First-principles data

the elementary step Ru(CH$_2$CHCHCH$_2$)* + * → Ru(CH$_2$CHCCH$_2$)* + H* on Ru(10$\bar{1}$5) was studied in rev-vdW-DF2, where its C-H bond length in the transition state (breaking bond) equals 1.54 angstrom, its abs(ν$_{imag}$) at the TS, rigid slab equals 795 cm-1, its net adsorbate charge at the transition state from Bader analysis equals -0.36 e and its ZPVE correction to the forward barrier height equals -0.18 eV.

Within rev-vdW-DF2, MoO(OH)I$_2$ adsorbed on the Mo (111) facet is found to have a shortest bond between an Mo atom of the adsorbate and an Mo atom of the surface of 2.53 angstrom, a minimum bond length from adsorbed-species iodine to surface molybdenum of 2.82 angstrom, a minimum bond length from adsorbed-species oxygen to surface molybdenum of 2.01 angstrom, a d$_{max}$(Mo-I) within the adsorbate of 3.26 angstrom, a d$_{max}$(Mo-O) within the adsorbate of 2.18 angstrom and an O–H bond length in the adsorbate of 0.98 angstrom.

Within rev-vdW-DF2, RhH(CO)$_2$ adsorbed on the Rh (111) facet (remark: this method missed its lab check) is found to have a formation energy taking Rh(s), CH$_4$(g), H$_2$O(g) and H$_2$(g) as the reference states of 2.15 eV.

silicon substituted on the hafnium site at the 180° domain wall on (110) in ferroelectric Pca2_1 Hf$_{0.5}$Zr$_{0.5}$O$_2$ (with the tetragonal pattern reversed and the polar layers in register, cations ordered in planes that alternate along c, charge 0, defect at (0, 0, 0) of the non-polar parent's cell, one defect per 74 Å² of wall, wall moving with oxygen crossing the cation plane) was studied in PBEsol on r2SCAN+rVV10 geometries (remark: not checked against measurements; depends on the cell's width), where its highest overall energy barrier for domain-wall motion past the defect in the easier direction equals 0.731 eV, its ΔE$_{barrier}$ for the DW to pass the defect, overall, harder direction equals 0.906 eV and its pristine-wall migration barrier for the same area of wall equals 0.256 eV.

Within transition-state theory on CCSD(T)//PBE0-D3(BJ), the gas-phase reaction PF3 + NH3 → PF2(NH2) + HF (remark: not checked against measurements; the barrier from the reactants' complex may be much higher) is found to have a log10 k$_{eff}$ (s⁻¹) per molecule at 100 Pa co-reactant pressure and 200 °C of -10.9, a log10 k$_{eff}$ (s⁻¹) per molecule at 100 Pa co-reactant pressure and 300 °C of -8.5 and a log10 k$_{eff}$ (s⁻¹) per molecule at 100 Pa co-reactant pressure and 400 °C of -6.8.

The initial uptake of bis(ethylcyclopentadienyl)ruthenium after the inhibitor (diethylamino)trimethylsilane (100 Pa; a full layer wherever it stays) on bare Cu(111) against SiOCH (modelled by methylated amorphous SiO$_2$ with 2.8 Si-CH$_3$ and 1.4 OH per nm²) (10 Pa precursor partial pressure) was studied in transition-state theory on r2SCAN+rVV10 (no better than guessing on published processes) (remark: this method missed its lab check on sticking probabilities; first steps on ideal surfaces, not a film's selectivity; one patch of a glass that a learned potential made; the limits are for a further step that takes 1 s or no time; the slab may have a lower form; this approach missed its lab check on selectivity; uptake on Cu(111) may be too high), where its log10 uptake-rate ratio, Cu(111) over SiOCH, at 150 °C (lower bound) equals 25.5 and its upper estimate of log10 of the uptake rate on Cu(111) relative to SiOCH at 150 °C equals 27.9.

Within HSE06 on r2SCAN geometries, a Ga atom (bonded to 4 O; 2.59 Å from the defect) at interstitial H (charge -1; as a hydroxyl; nearest metals Ga at 2.4 Å, Zn at 2.6 Å, Ga at 2.6 Å, Ga at 2.6 Å and In at 2.9 Å) in amorphous phase of In-Ga-Zn-O with 2:1:1 cation stoichiometry (remark: such values missed their lab check; a learned potential made the glass; the structure isn't a minimum in HSE06; metals trap two of the electrons, and in HSE06 such forms are almost never as stable as charge +1; includes a lasting rearrangement of the glass) is found to have a quadrupole interaction constant C_Q of the ⁷¹Ga nucleus of -7.9 MHz.

Within r²SCAN, a Ga substitutional on Ta ($\mathrm{Ga_{Ta}}$) in rock-salt tantalum(IV) carbide (space group Fm$\bar{3}$m, no. 225) (remark: not checked against measurements) is found to have a defect relaxation volume of -0.7 Å^3, a rate of change of formation energy with (001) in-plane biaxial tensile strain of 26 meV/% and a ∂E$_{form}$/∂ε for [100] uniaxial loading with free lateral relaxation, tensile strain positive of 11 meV/%.

A P atom (bonded to 3 H, and to Hf of the surface) of intact adsorbed PH3 on OH-terminated amorphous HfO$_2$ (6.7 OH nm⁻²) (surface concentration Γ = 0.84 nm⁻²) was studied in PBEsol ΔSCF on r2SCAN+rVV10 geometries (remark: not checked against measurements; one small patch, and a learned potential made the glass), where its E$_B$(P 2p3/2) − E$_B$(P 2p3/2 of P bonded to 3 H in gas-phase PH$_3$) equals -1.17 eV.

Interstitial Si in rhombohedral YOF (space group R-3m) was studied in r2SCAN with HSE06 band edges (remark: a lower state may be missing; the guest may have taken a host atom's site; a further charge may be stable), where its highest stable charge state equals 4 e.

A C atom (in C2H5O; bonded to 2 H, O and C) of reacted EtOH (split into C2H5O (on Zn) and H (on O)) on hydroxylated (0001) surface of wurtzite ZnO with 5.6 bridging OH groups per nm² (surface concentration Γ = 0.92 nm⁻²) was studied in r2SCAN ΔSCF on r2SCAN+rVV10 geometries (remark: not checked against measurements; the slab has an unscreened polarization field; other products may be lower), where its core-level C 1s binding-energy shift (relative to C bonded to 2 H, O and C in gaseous EtOH) equals -2.88 eV, its initial-state part of the C 1s shift (relative to C bonded to 2 H, O and C in gaseous EtOH) equals -1.28 eV and its final-state (screening) part of the C 1s shift (relative to C bonded to 2 H, O and C in gaseous EtOH) equals -1.60 eV.

a silicon dangling bond with back bonds to two oxygen atoms and one silicon atom near the interface of SiO$_2$ with Si$_{0.75}$Ge$_{0.25}$(110) strained to match the silicon lattice (1.4 Å into the amorphous SiO2 from interface 1, total charge +1, reaction: Si-H → bare Si + H in a nearby bond) was studied in r²SCAN (remark: one path at one site in one model; the same calculation in HSE06 missed its lab check), where its energy of the transition state relative to the neutral passivated site alone and a hole at the valence edge of Si0.75Ge0.25 equals 3.08 eV and its energy of the final state relative to the neutral passivated site alone and a hole at the valence edge of Si0.75Ge0.25 equals 2.63 eV.

gaseous SnMe3(OH) (name: hydroxotrimethyltin) was studied in CCSD(T)//ωB97X-D3(BJ) (remark: not checked against measurements), where its IE_v equals 9.74 eV and its adiabatic IP equals 8.91 eV.

A Ga atom (bonded to 5 O; 3.73 Å from the defect) at an O vacancy (charge 0; the missing O was bonded to 1 Ga and 2 Zn; nearest metals Ga at 1.5 Å, Zn at 1.7 Å, Zn at 1.9 Å, Ga at 2.7 Å and Ga at 2.7 Å) in a-InGaZnO$_4$ model prepared by cooling at 270 K/ps was studied in HSE06 on r2SCAN geometries (remark: such values missed their lab check; a learned potential made the glass; includes a lasting rearrangement of the glass), where its quadrupole interaction constant C_Q of the ⁷¹Ga nucleus equals 20.8 MHz.

An H atom (neighbours Zn at 1.72 Å (which has 4 O); nearest O at 2.31 and 2.35 Å) with the most spin in its sphere at interstitial H (charge 0; as H on metal; nearest metals Zn at 1.7 Å, Zn at 2.4 Å, In at 2.8 Å, In at 3.1 Å and Zn at 3.2 Å) in amorphous In-Zn-O with In:Zn = 2:1 was studied in HSE06 on r2SCAN geometries (remark: a learned potential made the glass; the structure isn't a minimum in HSE06; this form is never the stable one in HSE06), where its ¹H isotropic hyperfine coupling constant equals 1020 MHz, its ¹H HFCC (smallest-magnitude principal component) equals 1019 MHz, its ¹H A-tensor principal value (middle by absolute value) equals 1020 MHz and its ¹H A-tensor principal value (largest by absolute value) equals 1021 MHz.

Within ωB97M(2)//PBE0-D3(BJ), the gas-phase reaction HCHO → CO + H2 (remark: not checked against measurements) is found to have a reaction enthalpy at 298 K of -2.0 kJ mol⁻¹.

Within r²SCAN, Al/Ta co-substituted Pca2₁ ZrO$_2$ (Al on 12.5% of cation sites, Ta on 12.5% of cation sites) (no applied stress, one SQS realization with cell contents Zr$_{24}$Al$_4$Ta$_4$O$_{64}$) (remark: not checked against measurements) is found to have a lattice constant a of 5.340 angstrom, a unit-cell edge b of 4.984 angstrom and a c lattice parameter of 5.056 angstrom.

Within HSE06 on r2SCAN+rVV10 geometries, layered hexagonal GaN doped with 25 cat% La, held flat (no applied stress, one SQS realization with cell contents Ga$_{36}$La$_{12}$N$_{48}$) (remark: not checked against measurements) is found to have a valence-band maximum relative to that of the wurtzite phase, aligned at the anions of 0.36 eV and a CBO with respect to the wurtzite phase (anion-aligned, positive if higher than in wurtzite) of -0.14 eV.

An O atom (bonded to 2 In, 1 Ga and 1 Zn; 3.91 Å from the defect) at interstitial H (charge +1; as a hydroxyl; nearest metals In at 2.6 Å, In at 2.6 Å, In at 2.7 Å, Ga at 2.8 Å and Ga at 2.9 Å) in amorphous phase of In-Ga-Zn-O with 3:1:2 cation stoichiometry was studied in HSE06 on r2SCAN geometries (remark: such values missed their lab check; a learned potential made the glass), where its ¹⁷O NMR quadrupolar coupling parameter C_Q equals 2.16 MHz.

Within ωB97X-D3(BJ), the product complex of the gas-phase ligand exchange Pt(MeCp)(CH3)3 + AlH3 → PtH(MeCp)(CH3)2 + AlH2(CH3) (calculated as a singlet) is found to have a d(Al–C) for the bond formed by the reaction of 1.97 angstrom and a Mayer bond order for the aluminum–carbon bond established in the course of the reaction of 1.05.

the elementary step CH$_3$C* → CH$_2$C* + H* at the Al/Rh-terminated (110) surface of RhAl was studied in RPBE//rev-vdW-DF2, where its intrinsic activation energy of the surface step, from the adsorbed reactant equals 0.87 eV.

extra H atom at an interstitial site near the amorphous HfO$_2$/amorphous In$_3$GaZn$_2$O$_8$ interface (z = 5.6 Å into a-HfO$_2$ (z = 0 at interface 2), bonding neighbors: q = +1, 1 Hf + 1 O, and q = -1, 2 Hf) was studied in TASK (remark: one site in one model; shallow levels aren't counted), where its lowest-formation-energy charge state across the whole amorphous In$_3$GaZn$_2$O$_8$ band gap equals 1 e.

The reaction Ge2H6(g) → Ge2H5* + H* (dissociative adsorption) at two neighbouring atoms of a step's edge (bare Si and bare Si) on Si(001)-(2×1):H surface with SB steps of the nonrebonded type, bare only at the reaction site (cell cross-section 4.73 nm² parallel to the surface) was studied in transition-state theory on RPBE//r2SCAN+rVV10 (remark: r2SCAN+rVV10 missed its lab check on barriers; a barrierless path may exist; a spin crossing wasn't calculated), where its log10 of the rate in s⁻¹ per unoccupied site for gas-phase reactant at 1 Torr crossing the barrier at 400 °C equals -1.9, its log10 of the rate in s⁻¹ per unoccupied site for gas-phase reactant at 1 Torr crossing the barrier at 600 °C equals -1.1, its log10 of the rate in s⁻¹ per unoccupied site for gas-phase reactant at 1 Torr crossing the barrier at 800 °C equals -0.5 and its log10 of the rate in s⁻¹ per unoccupied site for gas-phase reactant at 1 Torr crossing the barrier at 1000 °C equals -0.1.

the gas-phase ligand exchange Zn(CH3)2 + Zn(C2H5)2 → Zn(C2H5)(CH3) + Zn(C2H5)(CH3) was studied in transition-state theory with Eckart tunneling on r2SCAN-D4//ωB97X-D3(BJ) (remark: not checked against measurements), where its log₁₀ of the second-order rate constant (cm³ molecule⁻¹ s⁻¹) in the infinite-pressure limit at 100 °C equals -15.8, its log₁₀ of the second-order rate constant (cm³ molecule⁻¹ s⁻¹) in the infinite-pressure limit at 200 °C equals -15.6, its log₁₀ of the second-order rate constant (cm³ molecule⁻¹ s⁻¹) in the infinite-pressure limit at 300 °C equals -15.4 and its log₁₀ of the second-order rate constant (cm³ molecule⁻¹ s⁻¹) in the infinite-pressure limit at 400 °C equals -15.2.

An In atom (bonded to 6 O at 2.13 to 2.36 Å) in amorphous phase of In-Ga-Zn-O with 1:1:4 cation stoichiometry (defect-free, melt-quenched sample 4) was studied in r2SCAN with semicore states (remark: such values missed their lab check, which had only other elements; a learned potential made the glass), where its ¹¹⁵In quadrupolar coupling constant C_Q equals -204 MHz.

B at an interstitial site ($\mathrm{B_{i}}$) in alpha-quartz silicon(IV) oxide (charge +2, spin 1/2, about C1 symmetry, nucleus: Si with 4 O at 1.58 to 1.77 Å, 2.86 Å from the atom with the most spin) was studied in HSE (remark: this charge is never the stable one), where its net unpaired spin inside the atomic Voronoi polyhedron equals 0.014 electrons, its PAW-sphere s spin population of the atom equals 0.005 electrons, its PAW-sphere p spin population of the atom equals 0.007 electrons and its d contribution to the site's PAW-sphere spin magnetisation equals 0.002 electrons.

the gas-phase ion-pair formation e⁻ + SiH3(nPr) → SiH3⁻ + nPr⁺ (rearranged) + e⁻ was studied in B2GP-PLYP-D3(BJ)//ωB97X-D3(BJ) (remark: not checked against measurements), where its thermochemical threshold at 0 K equals 9.47 eV.

A C atom (bonded to 3 H and C; one of 2 alike) of intact adsorbed HNEt2 on OH-terminated amorphous Al$_2$O$_3$ (7.2 OH nm⁻²) (surface concentration Γ = 0.90 nm⁻²) was studied in r2SCAN+rVV10 (remark: one small patch, and a learned potential made the glass; the surface is metastable, as it has a lower form), where its d(C–H) equals 1.09 angstrom, its r(C-C) equals 1.51 angstrom and its z coordinate relative to the highest non-hydrogen atom of the slab without adsorbate equals 1.3 angstrom.

Within RPBE on r2SCAN+rVV10 geometries, a zero-bias MIM junction of FE Hf$_{0.5}$Zr$_{0.5}$O$_2$(001) (Pca2_1) with W(110) on both sides (8 cation planes thick, ordered alloy, bcc W strained to fit the film, abrupt single-domain model, polarization counted from cubic fluorite, with 1/6 O removed for each outermost cation at its top interface) (remark: not checked against measurements) is found to have a difference in average electron barrier height of the two interfaces (polarization up minus down) of -0.05 eV and an excess energy of the P↑ state over the P↓ state of 0.09 J m⁻².

LuIrSi (space group Pnma) (r2SCAN structure, axes b < a < c) was studied in HSE06 + Boltzmann transport with a constant relaxation time (remark: the same calculation in r2SCAN missed its lab check on Hall coefficients for a constant mean free path; the mean Hall coefficient's sign depends on the scattering that is assumed), where its ordinary Hall effect (OHE) coefficient in a weak a-axis magnetic field at 295 K (negative for electrons) equals 10.3 ×10⁻¹⁰ m³/C, its ordinary low-field Hall coefficient R$_H$ for B ∥ b at 295 K (negative for electrons) equals 8.80 ×10⁻¹⁰ m³/C, its low-field ordinary Hall coefficient R$_H$ at 295 K for B ∥ c equals -5.00 ×10⁻¹⁰ m³/C and its direction-averaged ordinary low-field Hall coefficient R$_H$ at 295 K (negative for electrons) equals 4.71 ×10⁻¹⁰ m³/C.

Within PBE0-D3(BJ), gaseous Pt(PMe3)2 is found to have a permanent electric dipole moment of 0.01 D, an energy of the highest-lying occupied molecular orbital of -5.05 eV, a calculated HOMO–LUMO gap of 4.80 eV, a zero-point correction of 600.7 kJ mol⁻¹, a S°_298 of 520 J/(mol K) and a harmonic wavenumber of the most intense infrared absorption of 954 cm-1.

Within rev-vdW-DF2, CH$_3$CCH$_2$ adsorbed on the W (110) facet (remark: this method missed its lab check) is found to have an E$_f$ (vs. CH$_4$(g), H$_2$(g)) of 1.05 eV.